Computed values

compound; symmetry; method; volume per atom [A^3/atom]
Al2AgCuCl8; P-4; DFT (PBEsol); 26.2
In2GaPAs2; Imm2; DFT (PBEsol); 25.3